Calculated properties

TM predicts that AuAgCs6S2 (P-6m2, no. 187) has a formation energy of -0.47 eV per atom.